DFT results

HSE06 run on freestanding 2H-phase WSe2 monolayer with one W atom replaced by Re under 4% in-plane biaxial tension (remark: depends on the cell's size; a hybrid suits the metal reservoir poorly; not checked against measurements) finished: defect formation energy in the neutral charge state, with chemical potentials set by hcp Re and bcc W = 1.34 eV
r2SCAN+rVV10 run on otherwise hydrogen-covered, 2×1-reconstructed (001) surface of silicon, reaction GeH3Cl(g) → GeH3* + Cl* (dissociative adsorption) at the two atoms of one dimer (bare Si and bare Si), 2.36 nm² cell (remark: not checked against measurements) finished: E_ads before reaction (negative = bound) = -0.55 eV, product energy relative to the isolated reactants = -2.87 eV
HSE06-D3(BJ)//r2SCAN+rVV10 with a ωB97M-V cluster correction run on OH-functionalized (0001) surface of 4H-SiC (one Si–OH bond per top Si atom), etch step (*C)3Si(OH) + HF(g) + HF(g) → (*C)2SiF(OH) + *CH + HF(g) (HF breaking the Si-C back bond, with a second HF as the proton's relay), 0.98 nm² cell (remark: r2SCAN+rVV10 missed its lab check on barriers; on the hexagonally stacked one of this polytype's two terraces) finished: ΔE‡ relative to the adsorbed reactants = 3.57 eV, relative TS energy (separated reactants = 0) = 2.59 eV, energy barrier for the back reaction from the adsorbed product complex = 1.41 eV
rev-vdW-DF2 run on CH3CCHC(CH2)O(ads) on Al-terminated CuAl2(001), θ phase (remark: this method missed its lab check) finished: formation energy relative to CH4(g), H2O(g) and H2(g) = 3.58 eV
LAK on r2SCAN geometries run on amorphous In-Ga oxide (In:Ga = 1:1), Ga atom (bonded to 4 O at 1.82 to 1.90 Å) (the higher in coupling of 2 such), defect-free, quenched sample 4 (remark: such values missed their lab check; a learned potential made the glass) finished: C_Q(⁷¹Ga) = 24.5 MHz
ωB97M-V//ωB97X-D3(BJ) run on gaseous W(NtBu)⁻, anion of: (tert-butylimido)tungsten finished: ground-state 2S + 1 value = 4
rev-vdW-DF2 run on Rh(CH2CHCH2)3* on O-precovered Rh(111), 5.1 O nm⁻², 1.57 nm² cell finished: q_ads (Bader) = 0.45 e, change in surface work function after adsorption = -1.96 eV, ω_max of the adsorbate (harmonic) = 3128 cm⁻¹
HSE06 on r2SCAN geometries run on InGaZnO4 in the amorphous phase, In atom (neighbours O at 2.12, 2.14, 2.20 and 2.25 Å; H at 1.87 Å; nearest metal Zn at 2.98 Å; 1.87 Å from the defect) at an O vacancy holding one H (charge +1; as H on metal; the missing O was bonded to 2 In and 2 Zn; nearest metals In at 2.0 Å, Zn at 2.2 Å, Zn at 2.2 Å, In at 2.6 Å and Zn at 3.2 Å) (remark: such values missed their lab check, which had only other elements; a learned potential made the glass) finished: indium-115 quadrupolar coupling C_Q = 297 MHz, asymmetry parameter η of the electric field gradient tensor = 0.39
collision-limit rate theory on ωB97M-V//ωB97X-D3(BJ) run on the gas-phase ligand exchange AlF3 + TiCl4 → AlClF2 + TiCl3F (remark: not checked against measurements; no saddle was found, and the real rate may be far lower) finished: log10 of an upper limit on the rate constant (cm³ molecule⁻¹ s⁻¹) at 100 °C in the high-pressure limit = -9.5, log10 of an upper limit on the rate constant (cm³ molecule⁻¹ s⁻¹) at 200 °C in the high-pressure limit = -9.5, log10 of an upper limit on the rate constant (cm³ molecule⁻¹ s⁻¹) at 300 °C in the high-pressure limit = -9.5, log10 of an upper limit on the rate constant (cm³ molecule⁻¹ s⁻¹) at 400 °C in the high-pressure limit = -9.4
r2SCAN+rVV10//rev-vdW-DF2 run on reaction W((CH3)3CN)2(N(CH3)2)2* → W((CH3)3CN)2(CH3NCH2)(N(CH3)2)* + H* on Si-terminated tetragonal WSi2(112) (remark: the same calculation in rev-vdW-DF2 missed its lab check) finished: reaction barrier measured from the adsorbed reactant = 1.96 eV, transition-state energy relative to the gas-phase reactant = -1.26 eV
r²SCAN run on amorphous indium-zinc oxide (1:3 In:Zn), O atom (bonded to 4 Zn; 2.91 Å from the defect) at interstitial H (charge +1; as a hydroxyl; nearest metals Zn at 2.5 Å, Zn at 2.5 Å, Zn at 2.5 Å, Zn at 2.6 Å and Zn at 2.7 Å) (remark: such values missed their lab check; a learned potential made the glass) finished: ¹⁷O quadrupole coupling constant (C_Q) = -3.21 MHz, asymmetry parameter η of the electric field gradient tensor = 0.60
r2SCAN+rVV10 run on bare Cu(111), reaction [C2H5S]* + HfCp(NMe2)3 → NMe2* + [C2H5S]Hf(C5H5)(NMe2)2 (HfCp(NMe2)3 = (cyclopentadienyl)tris(dimethylamido)hafnium) at a full inhibitor layer of ethanethiol (bound by EtSH → C2H5S* + ½ H2; 6.1 per nm²), 1.48 nm² cell (remark: not checked against measurements; a surface atom is drawn up, over an unknown barrier; the separated products may be too high) finished: reaction energy to the fully separated products, referenced to the separated reactants = 2.25 eV